First-principles data

[RPBE + Boltzmann transport with electron-phonon scattering] AuCd-type IrMo, axes b < a < c (remark: the same calculation in r2SCAN missed its lab check): electron-phonon resistivity at 295 K along [100] = 11.4 μΩ cm, phonon-limited electrical resistivity along b at 295 K = 11.6 μΩ cm, phonon-limited electrical resistivity along c at 295 K = 12.0 μΩ cm, electron-phonon resistivity ρ_e-ph at 295 K (inverse of the orientationally averaged conductivity) = 11.7 μΩ cm, electron mean free path at 295 K, ρλ/ρ_ph = 6.06 nm
[r2SCAN + Boltzmann transport with electron-phonon scattering] beta-brass (CuZn) [Pm-3m] (remark: this method missed its lab check): phonon contribution to the electrical resistivity at 295 K = 3.88 μΩ cm, electron mean free path at 295 K, ρλ/ρ_ph = 18.3 nm
[r2SCAN + Boltzmann transport with electron-phonon scattering] InNbS2 [P-6m2] (remark: this method missed its lab check): electron-phonon resistivity at 295 K along [100] = 65.1 μΩ cm, phonon-limited electrical resistivity along c at 295 K = 65.7 μΩ cm, electron-phonon resistivity ρ_e-ph at 295 K (inverse of the orientationally averaged conductivity) = 65.3 μΩ cm, electron mean free path at 295 K, ρλ/ρ_ph = 4.22 nm
[r2SCAN + spin-orbit coupling + Boltzmann transport] Ag2Ge2Sr [I4/mmm] (remark: the same calculation in r2SCAN missed its lab check): electron-phonon resistivity at 295 K along [100] = 15.8 μΩ cm, phonon-limited electrical resistivity along c at 295 K = 9.21 μΩ cm, phonon-limited electrical resistivity at 295 K, averaged over directions = 12.8 μΩ cm
[PBEsol + Boltzmann transport with electron-phonon scattering] alpha-AsRh2 (remark: the same calculation in r2SCAN missed its lab check): phonon contribution to the electrical resistivity at 295 K = 4.34 μΩ cm, electron mean free path at 295 K, ρλ/ρ_ph = 23.6 nm
[r2SCAN + Boltzmann transport with electron-phonon scattering] δ′-NbN [P63/mmc] (remark: this method missed its lab check): electron-phonon resistivity at 295 K along [100] = 19.0 μΩ cm, phonon-limited electrical resistivity along c at 295 K = 15.0 μΩ cm, electron-phonon resistivity ρ_e-ph at 295 K (inverse of the orientationally averaged conductivity) = 17.5 μΩ cm, electron mean free path at 295 K, ρλ/ρ_ph = 14.4 nm
[r2SCAN + spin-orbit coupling + Boltzmann transport] PdY [Cmcm] (remark: the same calculation in r2SCAN missed its lab check): electron-phonon resistivity at 295 K along [100] = 15.4 μΩ cm, phonon-limited electrical resistivity along b at 295 K = 27.2 μΩ cm, phonon-limited electrical resistivity along c at 295 K = 11.0 μΩ cm, phonon-limited electrical resistivity at 295 K, averaged over directions = 15.6 μΩ cm
[r2SCAN + Boltzmann transport with electron-phonon scattering] PbSr [Cmcm], axes c < a < b (remark: this method missed its lab check): electron-phonon resistivity at 295 K along [100] = 34.1 μΩ cm, phonon-limited electrical resistivity along b at 295 K = 73.3 μΩ cm, phonon-limited electrical resistivity along c at 295 K = 26.3 μΩ cm, electron-phonon resistivity ρ_e-ph at 295 K (inverse of the orientationally averaged conductivity) = 37.0 μΩ cm, electron mean free path at 295 K, ρλ/ρ_ph = 9.68 nm
[RPBE + Boltzmann transport] CaF2-type Al2Pt (remark: the same calculation in r2SCAN missed its lab check): phonon contribution to the electrical resistivity at 295 K = 7.21 μΩ cm, phonon contribution to the electrical resistivity at 373 K = 9.35 μΩ cm, phonon contribution to the electrical resistivity at 673 K = 17.4 μΩ cm
[PBEsol + Boltzmann transport with electron-phonon scattering] ZrP [Fm-3m] (remark: the same calculation in r2SCAN missed its lab check): phonon contribution to the electrical resistivity at 295 K = 22.9 μΩ cm, electron mean free path at 295 K, ρλ/ρ_ph = 4.12 nm
[PBEsol + Boltzmann transport with electron-phonon scattering] L12 YPd3 [Pm-3m] (remark: the same calculation in r2SCAN missed its lab check): phonon contribution to the electrical resistivity at 295 K = 10.3 μΩ cm, electron mean free path at 295 K, ρλ/ρ_ph = 13.3 nm
[r2SCAN + spin-orbit coupling + Boltzmann transport] epsilon-Au3In, with the a axis shorter than b (remark: the same calculation in r2SCAN missed its lab check): electron-phonon resistivity at 295 K along [100] = 11.5 μΩ cm, phonon-limited electrical resistivity along b at 295 K = 15.8 μΩ cm, phonon-limited electrical resistivity along c at 295 K = 15.8 μΩ cm, phonon-limited electrical resistivity at 295 K, averaged over directions = 14.1 μΩ cm
[RPBE + Boltzmann transport with electron-phonon scattering] NRe3 [P-6m2] (remark: the same calculation in r2SCAN missed its lab check): electron-phonon resistivity at 295 K along [100] = 18.2 μΩ cm, phonon-limited electrical resistivity along c at 295 K = 11.4 μΩ cm, electron-phonon resistivity ρ_e-ph at 295 K (inverse of the orientationally averaged conductivity) = 15.2 μΩ cm, electron mean free path at 295 K, ρλ/ρ_ph = 5.71 nm
[PBEsol + Boltzmann transport with electron-phonon scattering] LaNi [Cmcm], axes a < c < b (remark: the same calculation in r2SCAN missed its lab check): electron-phonon resistivity at 295 K along [100] = 29.4 μΩ cm, phonon-limited electrical resistivity along b at 295 K = 59.2 μΩ cm, phonon-limited electrical resistivity along c at 295 K = 25.3 μΩ cm, electron-phonon resistivity ρ_e-ph at 295 K (inverse of the orientationally averaged conductivity) = 33.2 μΩ cm, electron mean free path at 295 K, ρλ/ρ_ph = 3.37 nm
[r2SCAN + Boltzmann transport with electron-phonon scattering] B2 MgRh (remark: this method missed its lab check): phonon contribution to the electrical resistivity at 295 K = 4.22 μΩ cm, electron mean free path at 295 K, ρλ/ρ_ph = 18.3 nm
[r2SCAN + Boltzmann transport] CuInPt2 [P4/mmm] (remark: this method missed its lab check): electron-phonon resistivity at 295 K along [100] = 8.86 μΩ cm, phonon-limited electrical resistivity along c at 295 K = 5.23 μΩ cm, phonon-limited electrical resistivity at 295 K, averaged over directions = 7.19 μΩ cm
[r2SCAN + Boltzmann transport with electron-phonon scattering] InPd3 [Pm-3m] (remark: this method missed its lab check): phonon contribution to the electrical resistivity at 295 K = 9.92 μΩ cm, electron mean free path at 295 K, ρλ/ρ_ph = 10.0 nm
[RPBE + Boltzmann transport] MAX-phase CGaV2 (remark: the same calculation in r2SCAN missed its lab check): electron-phonon resistivity at 295 K along [100] = 17.5 μΩ cm, phonon-limited electrical resistivity along c at 295 K = 36.2 μΩ cm, phonon-limited electrical resistivity at 295 K, averaged over directions = 21.1 μΩ cm
[RPBE + Boltzmann transport] Au2GaMg [P6_3/mmc] (remark: the same calculation in r2SCAN missed its lab check): electron-phonon resistivity at 295 K along [100] = 8.59 μΩ cm, phonon-limited electrical resistivity along c at 295 K = 29.4 μΩ cm, phonon-limited electrical resistivity at 295 K, averaged over directions = 11.2 μΩ cm
[r2SCAN + Boltzmann transport with electron-phonon scattering] Hf2Ni [I4/mcm] (remark: this method missed its lab check): electron-phonon resistivity at 295 K along [100] = 120 μΩ cm, phonon-limited electrical resistivity along c at 295 K = 76.4 μΩ cm, electron-phonon resistivity ρ_e-ph at 295 K (inverse of the orientationally averaged conductivity) = 101 μΩ cm, electron mean free path at 295 K, ρλ/ρ_ph = 2.83 nm
[PBEsol + Boltzmann transport with electron-phonon scattering] fluorite-type H2La (remark: the same calculation in r2SCAN missed its lab check): phonon contribution to the electrical resistivity at 295 K = 15.7 μΩ cm, electron mean free path at 295 K, ρλ/ρ_ph = 10.7 nm
[RPBE + Boltzmann transport with electron-phonon scattering] B2 YIn [Pm-3m] (remark: the same calculation in r2SCAN missed its lab check): phonon contribution to the electrical resistivity at 295 K = 28.4 μΩ cm, electron mean free path at 295 K, ρλ/ρ_ph = 7.19 nm
[PBEsol + Boltzmann transport with electron-phonon scattering] CsCl-type BeRh (remark: the same calculation in r2SCAN missed its lab check): phonon contribution to the electrical resistivity at 295 K = 5.95 μΩ cm, electron mean free path at 295 K, ρλ/ρ_ph = 8.78 nm
[PBEsol + Boltzmann transport with electron-phonon scattering] Pb3Y [Pm-3m] (remark: the same calculation in r2SCAN missed its lab check): phonon contribution to the electrical resistivity at 295 K = 23.4 μΩ cm, electron mean free path at 295 K, ρλ/ρ_ph = 4.29 nm
[PBEsol + Boltzmann transport] AgAuZn2 [Fm-3m] (remark: the same calculation in r2SCAN missed its lab check): phonon contribution to the electrical resistivity at 295 K = 6.35 μΩ cm, phonon contribution to the electrical resistivity at 373 K = 8.07 μΩ cm, phonon contribution to the electrical resistivity at 673 K = 14.6 μΩ cm
[RPBE + Boltzmann transport with electron-phonon scattering] LiPtGa2 [Fm-3m] (remark: the same calculation in r2SCAN missed its lab check): phonon contribution to the electrical resistivity at 295 K = 11.1 μΩ cm, electron mean free path at 295 K, ρλ/ρ_ph = 10.3 nm
[PBEsol + Boltzmann transport] Cu2Sc [I4/mmm] (remark: the same calculation in r2SCAN missed its lab check): electron-phonon resistivity at 295 K along [100] = 11.2 μΩ cm, phonon-limited electrical resistivity along c at 295 K = 13.6 μΩ cm, phonon-limited electrical resistivity at 295 K, averaged over directions = 11.9 μΩ cm
[r2SCAN + Boltzmann transport with electron-phonon scattering] CsCl-type CuY (remark: this method missed its lab check; the phonons aren't converged): phonon contribution to the electrical resistivity at 295 K = 18.6 μΩ cm, electron mean free path at 295 K, ρλ/ρ_ph = 6.08 nm
[r2SCAN + Boltzmann transport with electron-phonon scattering] γ-Nb4N3 [I4/mmm] (remark: this method missed its lab check; the phonons aren't converged): electron-phonon resistivity at 295 K along [100] = 33.3 μΩ cm, phonon-limited electrical resistivity along c at 295 K = 41.5 μΩ cm, electron-phonon resistivity ρ_e-ph at 295 K (inverse of the orientationally averaged conductivity) = 35.7 μΩ cm, electron mean free path at 295 K, ρλ/ρ_ph = 3.01 nm
[r2SCAN + spin-orbit coupling + Boltzmann transport] PdCd [P4/mmm] (remark: the same calculation in r2SCAN missed its lab check): electron-phonon resistivity at 295 K along [100] = 4.40 μΩ cm, phonon-limited electrical resistivity along c at 295 K = 2.25 μΩ cm, phonon-limited electrical resistivity at 295 K, averaged over directions = 3.34 μΩ cm
[r2SCAN + Boltzmann transport with electron-phonon scattering] Ag2ScAl [Fm-3m] (remark: this method missed its lab check): phonon contribution to the electrical resistivity at 295 K = 17.3 μΩ cm, electron mean free path at 295 K, ρλ/ρ_ph = 8.18 nm
[PBEsol + Boltzmann transport with electron-phonon scattering] full-Heusler LuPd2Sn (remark: the same calculation in r2SCAN missed its lab check): phonon contribution to the electrical resistivity at 295 K = 42.7 μΩ cm, electron mean free path at 295 K, ρλ/ρ_ph = 3.24 nm